formula & symmetry & theory & computed band gap [eV] \\
\hline
SnZn4S3Se2 & Imm2 & HSEsol+SOC & 1.2 \\